{"compound": "TiSnPtSe6", "space_group": "R3", "system": "pressure: 1 GPa", "method": "DFT (LDA)", "calculated band gap [eV]": 0.00}
{"compound": "C10H8Br2Cl2Sb2Pt", "space_group": "P-1", "method": "rVV10", "energy of formation [eV/atom]": -0.01}
{"compound": "V2Ni5Pd5", "space_group": "Pmmm", "method": "DFT (LDA)", "remark": "doubtful: it includes the strain energy of another functional's geometry", "energy of formation [eV/atom]": -0.15}
{"compound": "Ge3PO4F3", "space_group": "R3", "method": "r2SCAN+rVV10", "calculated smallest direct gap [eV]": 4.922}